First-principles data

1. TaVIr₂ (space group I4mm): r²SCAN+rVV10 (remark: doubtful: it includes the strain energy of another functional's geometry) relative energy vs. the P4/mmm ordering with 0% heteroatomic pairs 11.99 meV/atom